DFT results

Within HSEsol, Cs10SbAsS8Cl4 (Imm2) is found to have a volume per atom of 39 Å^3/atom.